SiO2 glass with six Si atoms per OH group (represented by Si36O75H6), one N2 molecule, at the bottleneck of one simulation cell, within a ring of 7 Si and 7 O, centered 2.01 Å from the nearest atom of the unperturbed glass, shortest contact N···O 2.50 Å | r²SCAN+rVV10 (remark: not checked against measurements; the glass is a bond-switching model) | activation energy of permeability (peak of the lowest-barrier path across the glass, gas-phase reference) 1.11 eV | diffusion energy barrier ΔE_diff (top of the easiest pathway through the glass, with the lowest-energy site as zero) 1.37 eV | zero-point energy correction to the permeation barrier 0.06 eV
gaseous AlMe2(CF3), name: dimethyl(trifluoromethyl)aluminium | B2GP-PLYP-D3(BJ)//ωB97X-D3(BJ) (remark: not checked against measurements) | adiabatic electron affinity 0.63 eV | VDE of the anion 1.52 eV
YNiC2 in No. 38, r2SCAN-optimized geometry with lattice parameters a < b < c | r²SCAN + SOC + Boltzmann transport with a constant mean free path (remark: the same calculation in r2SCAN missed its lab check; the lattice has imaginary phonons at 295 K in one or more functionals; so anisotropic that a polycrystal's value can lie far from the mean) | 1/(e·abs(mean RH)) at 295 K 1.26 ×10²² cm⁻³ | carrier Hall mobility normalised to a mean free path of 1 nm at 295 K 2.35 cm²/Vs
Ru(Me-amd)2(CO) adsorbed on Ru/Si-terminated CsCl-type RuSi(110), Me-amd: N,N'-dimethylacetamidinate | rev-vdW-DF2 | Bader charge on the adsorbate (net) -0.80 e | adsorption-induced work function change at a coverage of one adsorbate per 1.7 nm² -1.35 eV | maximum harmonic vibrational wavenumber of the adsorbate 3061 cm⁻¹
tetragonal P42/nmc phase of Hf0.5Zr0.5O2 with La (6.25% of cation sites) and Y (6.25% of cation sites), charge-balanced by vacancies on 3.12% of the O sublattice, no applied stress, one SQS realization with cell contents Hf14Zr14La2Y2O62 | r²SCAN+rVV10 (remark: not checked against measurements) | short lattice constant of the pseudocubic cell 5.130 angstrom | intermediate-length cell edge in the pseudocubic setting 5.131 angstrom | max(apc, bpc, cpc) 5.166 angstrom
amorphous In-Zn-O with In:Zn = 1:3, Zn atom (bonded to 4 O; 3.60 Å from the defect) at interstitial H (charge -1; as H on metal; nearest metals Zn at 1.7 Å, Zn at 1.7 Å, Zn at 2.6 Å, Zn at 2.6 Å and Zn at 2.7 Å) | LAK on r²SCAN geometries (remark: such values missed their lab check; a learned potential made the glass; usually not the lowest form at this charge) | QCC C_Q for Zn-67 -12.9 MHz
gas-phase reaction Ir(CH2CHCHCH2)Cp → Ir(CH2CHCHCH2) + Cp | ωB97M-V//PBE0-D3(BJ) in PySCF (remark: not checked against measurements) | reaction enthalpy at 298 K 519.2 kJ mol⁻¹
low-density amorphous InGaZnO4 (5.24 g/cm³), O atom (bonded to 2 In and 2 Zn; 3.38 Å from the defect) at interstitial H (charge -1; as H on metal; nearest metals Zn at 1.7 Å, Zn at 1.8 Å, Ga at 3.3 Å, In at 3.5 Å and In at 3.6 Å) | LAK on r²SCAN geometries (remark: such values missed their lab check; a learned potential made the glass; usually not the lowest form at this charge; includes a lasting rearrangement of the glass) | ¹⁷O C_Q 4.01 MHz
a-In–Ga–Zn–O with cation ratio In:Ga:Zn = 10:1:1, O atom (bonded to 3 In and 1 Zn; 2.81 Å from the defect) at interstitial H (charge -1; as H on metal; nearest metals In at 1.8 Å, In at 2.1 Å, In at 2.9 Å, In at 2.9 Å and In at 3.2 Å) | r²SCAN (remark: such values missed their lab check; a learned potential made the glass; usually not the lowest form at this charge) | ¹⁷O C_Q 3.25 MHz | ηQ 0.58
the gas-phase dissociative electron attachment e⁻ + SiH3(NsBu2) → SiH2(NsBu2) + H⁻ | r²SCAN-D4//ωB97X-D3(BJ) (remark: not checked against measurements) | 0 K thermochemical limit for the reaction 2.88 eV
the gas-phase dissociative ionization e⁻ + SiCl2(OH2) → SiCl2⁺ + H2O + 2 e⁻ | PBE0-D3(BJ)//ωB97X-D3(BJ) (remark: not checked against measurements) | 0 K thermochemical limit for the reaction 9.95 eV
bare AlN(10-10), band of the Mo-Cl stretch of Cl bonded to Mo (mixed with the motion of the slab's own bonds; one mode per cell) at the reacting site after the step MoO2Cl2 → MoO2Cl* + Cl*, 0.9 nm² cell | r²SCAN+rVV10 (remark: the product may have lower forms; less sure, as it couples to atoms that were held) | harmonic normal-mode frequency 417 cm⁻¹